Computed values

Within DFT-PBE, BaLaCd10 (Pmmm) is found to have a DOS near EF (about ±0.4 eV) of 0.537 states/eV per atom. HfWO4 (Pmn21) was studied in WC, where its DOS near EF (about ±0.4 eV) equals 0.340 states/eV per atom. Within rev-vdW-DF2, Ta2Si4C5 (R-3m) is found to have a DOS near EF (about ±0.4 eV) of 0.179 states/eV per atom. Ta3Nb4N7 (I4/mmm) (-1% biaxial strain in the (001) plane) was studied in DFT-PBE, where its DOS near EF (about ±0.4 eV) equals 0.455 states/eV per atom, its energy relative to the unstrained structure equals 4.613 meV/atom and its average in-plane stress (tensile positive) equals -6.855 GPa. LaIr3GeSi (P-6m2) was studied in DFT-PBE, where its DOS near EF (about ±0.4 eV) equals 0.302 states/eV per atom and its total-energy difference E − E(ordered P6/mmm) equals 12.05 meV/atom. Sn2Si5C2Ge5 (R3m) was studied in DFT-r2SCAN, where its DOS near EF (about ±0.4 eV) equals 0.093 states/eV per atom. Within DFT-PBEsol, ZrTiCu2 (P4mm) (+1% biaxial strain in the (001) plane, other dimensions held) (remark: doubtful) is found to have a DOS near EF (about ±0.4 eV) of 1.116 states/eV per atom and a largest local magnetic moment (spin contribution) of 0.741 Bohr magnetons. Pt2SSe3 (Pm) was studied in PBE+D3(BJ), where its DOS near EF (about ±0.4 eV) equals 0.232 states/eV per atom. Fe2SnSi (P-6m2) (at 3 GPa) was studied in DFT-PBEsol, where its DOS near EF (about ±0.4 eV) equals 0.902 states/eV per atom, its spin polarization near EF equals -58.91 % and its largest local magnetic moment (spin contribution) equals 1.146 Bohr magnetons. Mn3SnP (R-3m) was studied in DFT-r2SCAN, where its DOS near EF (about ±0.4 eV) equals 0.451 states/eV per atom and its largest local magnetic moment (spin contribution) equals 3.130 Bohr magnetons. Within AM05, ZrC12 (Fm-3m) is found to have a DOS near EF (about ±0.4 eV) of 0.447 states/eV per atom. Co3Zn2 (R-3m) (spins ferromagnetic) was studied in DFT-PBE, where its DOS near EF (about ±0.4 eV) equals 0.946 states/eV per atom, its spin polarization near EF equals -56.36 % and its largest local magnetic moment (spin contribution) equals 1.556 Bohr magnetons.